bond scission of adsorbed Mo(CO)4 that gives Mo(CO)3* and CO* on the Si-terminated (110) surface of Mo5Si3; harmonic transition-state theory on optB88-vdW//rev-vdW-DF2 (remark: the same calculation in rev-vdW-DF2 missed its lab check on barriers); log10 of the forward rate constant in s⁻¹ at 200 °C 11.6; log10 of the forward rate constant in s⁻¹ at 300 °C 11.9; log10 of the forward rate constant in s⁻¹ at 400 °C 12.0; log10(k$_{rev}$/s⁻¹) at 300 °C, per site at unit coverages 7.4
corundum (Al$_2$O$_3$), Cl–vacancy complex (ClO–VAl), charge +1, spin 1/2, about C1 symmetry, nucleus: Al with 5 O at 1.77 to 2.05 Å and 1 Cl at 2.57 Å, 4.8 Å from the atom with the most spin; PBEsol on HSE06 geometries (remark: the ground state is unsure); aluminum-27 nuclear quadrupole coupling eQV_zz/h 5.81 MHz; spin density integrated over the atom's Voronoi cell 0.008 electrons
F_ad on the Co/Si-terminated (100) facet of CoSi; optB88-vdW//rev-vdW-DF2 (remark: the same calculation in rev-vdW-DF2 missed its lab check on binding energies); adsorption free energy in the harmonic approximation at 200 °C and 10 Pa -4.01 eV; adsorption free energy in the harmonic approximation at 300 °C and 10 Pa -3.80 eV; adsorption free energy in the harmonic approximation at 400 °C and 10 Pa -3.59 eV
hcp Na; PBEsol + Boltzmann transport with electron-phonon scattering (remark: the same calculation in r2SCAN missed its lab check on Hall coefficients for a constant mean free path); normal Hall coefficient at 295 K (low field along a, negative for n-type conduction) -2.27 ×10⁻¹⁰ m³/C; initial slope dρ_H/dB of the ordinary Hall resistivity at 295 K for B ∥ c (negative if electron-like) -2.27 ×10⁻¹⁰ m³/C; directionally averaged low-field Hall coefficient R$_0$ at T = 295 K -2.27 ×10⁻¹⁰ m³/C; μ$_{Hall}$ (295 K, e-ph scattering only, from direction-averaged quantities) 67 cm² V⁻¹ s⁻¹
interstitial H in amorphous In-Zn oxide (In:Zn = 1:2), 156-atom sample no. 4, Fermi level at the conduction band minimum, against ½H2; HISS (remark: a learned potential made the glass; not checked against measurements; includes a lasting rearrangement of the glass); lowest formation energy over all sites for a hydroxyl next to two trapped electrons at charge -1 0.20 eV
the sublimation 1/2 W2(O2CCF3)4(s) → WC4F6O4(g), molecules joined by long bonds, space group P-1, 1 formula unit per primitive cell, hypothetical packing copied from the Mo analogue; PBE0-D4//rev-vdW-DF2 (remark: the same calculation in rev-vdW-DF2 missed its lab check on differences between like compounds); E$_{sub}$ (no ZPE or thermal corrections) 387.5 kJ mol⁻¹; sublimation enthalpy ΔH$_{sub}$ at 298 K 379.9 kJ mol⁻¹
InGaZnO$_4$ (amorphous, quench rate = 3 K/ps), O atom (bonded to 1 Ga and 2 Zn; 3.02 Å from the defect) at an O vacancy holding one H (charge +1; as H on metal; the missing O was bonded to 3 Ga; nearest metals Ga at 1.6 Å, Ga at 2.1 Å, Ga at 2.7 Å, Ga at 2.8 Å and In at 3.3 Å); r²SCAN (remark: not checked against measurements; a learned potential made the glass; includes a lasting rearrangement of the glass; without the cell's charged background, about 0.2 eV higher per unit of positive charge; with the core hole its sign may differ); initial-state oxygen 1s core-electron binding energy minus its mean value in the film without defects -0.17 eV; ΔE$_B$(O 1s, initial state) with respect to the same site in the defect-free cell 0.10 eV
W_Al at the Σ5 (210)[001] STGB in L1₂ Al$_3$Sc, one solute atom per 1.12 nm²; r²SCAN (remark: not checked against measurements); ΔE$_{seg}$ for the lowest-energy segregation site, bulk Al$_3$Sc substitutional reference (negative = attractive) -0.85 eV
aqueous-phase scission of the silicon–oxygen bond in Si(OH)F$_2$-OSiH$_3$ (a molecular model for SiO$_2$) by the HF$_2$⁻ ion, 3 further explicit waters, etchant at 1 mol/L, associative path; ωB97M-V/SMD//B3LYP-D4 (remark: this method missed its lab check; in ωB97M-V/SMD it lies below a neighboring minimum, so is no barrier from that side); G(TS3, H transfer) − G(isolated reactants) at 25 °C 1.6 kJ mol⁻¹
C_Se in free-standing monolayer 1T-HfSe$_2$; rev-vdW-DF2 (remark: depends on the cell's size; a carrier spreads over the cell; a lower bound, as the guest's own compounds aren't counted; not checked against measurements); charge-neutral formation energy, Hf-rich limit, C from graphite 1.79 eV; charge-neutral formation energy, Se-rich limit, C from graphite 3.70 eV
gas-phase dissociative electron attachment e⁻ + Ru(iPrCp) → Ru + iPrCp⁻; ωB97M-V//ωB97X-D3(BJ) (remark: not checked against measurements; an atom's spin-orbit lowering may be too small); minimum energy thermochemically required for the reaction at 0 K 1.59 eV
beta-SiC, substitutional Sr on the C site (SrC), charge +4, no free-carrier scattering, 1e20 defects/cm³; r²SCAN + T-matrix and Boltzmann transport (remark: this method missed its lab check on dopants that give free carriers; the defect's scattering is probably a little low; rough, as an atom is too loosely held to be harmonic); κ$_L$ reduction at 300 K 68 %; increase in inverse thermal conductivity at 300 K 4.3 m K/kW
LaCuSb$_2$ (space group P4/nmm), r2SCAN structure; LAK + Boltzmann transport with a constant mean free path (remark: not checked against measurements; without dispersion, so weakly bound layers or chains may lie too far apart); orbital magnetoresistance with the field perpendicular to the current (three-axis average, field × mean free path = 100 T nm) 1.9 %; orbital magnetoresistance with the field perpendicular to the current (three-axis average, field × mean free path = 1000 T nm) 64 %; relative resistivity change from orbital motion in a longitudinal magnetic field, averaged over three axes at Bℓ = 100 T nm 1.0 %; relative resistivity change from orbital motion in a longitudinal magnetic field, averaged over three axes at Bℓ = 1000 T nm 20 %
fragmentation of adsorbed Al(C$_2$H$_5$)I$_2$ into AlI$_2$ and C$_2$H$_5$ adspecies on Al-terminated Al$_3$Ta(110); optB88-vdW//rev-vdW-DF2 (remark: the same calculation in rev-vdW-DF2 missed its lab check); intrinsic activation energy of the surface step, from the adsorbed reactant 0.77 eV; TS energy vs. gas-phase reactant -1.47 eV
a free-standing (101) film of 6 cation layers cut from rutile (P42/mnm) TiO2, 2×1 cell, with 2 × (O replaced by NH) on each face per 50 Å² cell; one-shot HSE06 on r²SCAN+rVV10 orbitals and geometries (remark: not checked against measurements; sensitive to the arrangement of H; one-shot gaps come out too wide in this compound; the k-mesh can miss a band edge); electron affinity referenced to the mean vacuum level of the two surfaces 3.27 eV; computed E$_{gap}$ (counting any surface states) 3.70 eV
gas-phase reaction Sn(CF3)Cl3 → SnCl3 + CF3; a collision-limit estimate on ωB97M(2)//PBE0-D3(BJ) (remark: not checked against measurements); upper limit of log10 k∞ (k∞ in s⁻¹) at 200 °C -7.4; upper limit of log10 k∞ (k∞ in s⁻¹) at 300 °C -2.8; upper limit of log10 k∞ (k∞ in s⁻¹) at 400 °C 0.5